cubic BAs, substitutional Sb on the B site, net charge +2 per defect, number density 1 x 10^20/cm^3, scattering by free charge carriers excluded by HSE06 (partly with r²SCAN force constants) + T-matrix and Boltzmann transport (remark: the same calculation in r2SCAN missed its lab check on dopants that give free carriers; from a small supercell, whose images affect the defect strongly) => κL at 200 K 190 W/m-K, κL at 400 K 130 W/m-K, κL at 600 K 106 W/m-K
the gas-phase dissociative ionization e⁻ + AuCl3 → AuCl2 + Cl⁺ + 2 e⁻ by ωB97M-V//ωB97X-D3(BJ) (remark: not checked against measurements) => thermodynamic threshold energy at 0 K 14.28 eV
bare Ru(0001) slab, reaction [C4H7O]* + Ru(tmm)(CO)3 → [C4H7O]Ru(tmm)(CO)2* + CO (Ru(tmm)(CO)3 = tricarbonyl(trimethylenemethane)ruthenium) at a full inhibitor layer of butanal (bound by butanal → C4H7O* + ½ H2; 3.8 per nm²), cell footprint 1.57 nm² by rev-vdW-DF2//r²SCAN+rVV10 (remark: not checked against measurements; from a constrained structure, not a true saddle) => TS energy relative to separated reactants 2.03 eV, activation energy Ea referenced to the adsorbed state 2.55 eV
D022 NbPd₃ by RPBE + Boltzmann transport (remark: the same calculation in r2SCAN missed its lab check) => electron-phonon resistivity at 295 K along [100] 12.3 μΩ·cm, phonon-limited electrical resistivity along c at 295 K 22.7 μΩ·cm, direction-averaged phonon-limited resistivity at 295 K 14.6 μΩ·cm
amorphous Si₃N₄ with 4.3 NH₂ and 4.3 NH per 100 Å² of surface, reaction [CH3O3S]* + HfCl4 → Cl* + [CH3O3S]HfCl3 at a full inhibitor layer of methanesulfonic acid (bound by MeSO3H + NH2* → CH3SO3* + NH3; 3.4 per nm²), 1.16 nm² periodic slab, gas held at 10 Pa by transition-state theory on r²SCAN+rVV10 (remark: not checked against measurements; its edge-sharing tetrahedra may be unusually reactive; one patch of a glass that a learned potential made; the slab has a lower form; with estimated vibrations) => Ea,des of the gaseous product at 250 °C (Arrhenius) 1.00 eV, log₁₀ of the Arrhenius prefactor for desorption of the gaseous reaction product, in s⁻¹, at 250 °C 19.3, log10 k in s⁻¹ for the product desorption step at 250 °C 9.7
gas-phase ion-pair formation e⁻ + BH(NEt2) → BH⁻ + NEt2⁺ (rearranged) + e⁻ by PBE0-D3(BJ)//ωB97X-D3(BJ) (remark: not checked against measurements) => thermodynamic threshold energy at 0 K 9.62 eV
substrate-free brookite-type TiO₂ film ((001) orientation, 6 cation layers), orientation given for a 9.2 × 5.4 × 5.1 Å bulk cell, each surface carrying 3 adsorbed H₂O per 50 Å² by PBEsol on r²SCAN+rVV10 geometries (remark: not checked against measurements; these methods wrongly put other TiO2 phases below rutile) => E − E(bulk P42/mnm rutile + free H₂O) at 0 K -52.5 meV per cation, energy of the bulk counterpart above bulk rutile (P42/mnm) -41.9 meV per cation
2H-MoSe₂, substitutional La on the Mo site, Δμi = 0 for all elements, relative to the elemental phases by HSE06 (remark: a hybrid suits this metal reservoir poorly; not checked against measurements) => formation energy for EF in the middle of the band gap 1.03 eV, favoured charge state with the Fermi energy at the middle of the band gap -1 e, defect formation energy at the valence band maximum (q = -1) 1.73 eV, defect formation energy at the valence band maximum (q = -2) 2.52 eV, defect formation energy at the valence band maximum (q = -3) 3.80 eV
the aqueous oxidation of the Ge-Si bond of GeH-Si at a corner of a ten-atom cage cut from silicon and capped with H, as on a (111) face, with Si elsewhere (a cluster model of SiGe) by peracetic acid, 3 further explicit waters, etchant at 1 mol/L, multistep oxidation by ωB97M-V/C-PCM//B3LYP-D4 (remark: this method missed its lab check; ωB97M-V's barriers for Ge and SiGe are far above those from measured etch rates) => overall free-energy barrier ΔG‡ (25 °C, largest climb from the reactants or any earlier minimum) 129.5 kJ/mol, log10 of the per-bond transition state theory rate in s⁻¹ at 25 °C in 1 M etchant -9.9
gas-phase reaction Ti(NMe2)4(NMe3) → Ti(NMe2)4 + NMe3 by PBE0-D3(BJ) (remark: not checked against measurements; a ligand is only loosely held) => bond dissociation enthalpy, ΔH_298 17.5 kJ/mol, ΔS(298 K, 1 bar) for the reaction 149 J/(mol K)
O vacancy in amorphous In–Ga–O with a cation ratio In:Ga of 1:2, 180-atom cell, configuration 1 by r²SCAN + transition-state theory (remark: a learned potential made the glass; not checked against measurements; a lower path may be missing) => activation energy of the defect diffusion coefficient, charge +2, 100–400 °C 1.16 eV, log10 of the frequency factor D0 for diffusion in cm²/s, charge +2, 100–400 °C -0.4
a-InZnO (In:Zn = 1:5), O atom (bonded to 1 In and 3 Zn; 3.08 Å from the defect) at an O vacancy holding one H (charge -1; as H on metal; the missing O was bonded to 4 Zn; nearest metals Zn at 1.8 Å, Zn at 1.9 Å, Zn at 2.1 Å, Zn at 2.7 Å and Zn at 3.1 Å) by LAK on r²SCAN geometries (remark: such values missed their lab check; a learned potential made the glass; it may ionize in a larger cell; metals trap two of the electrons, and in HSE06 such forms are almost never as stable as charge +1) => NQCC C_Q for ¹⁷O 5.34 MHz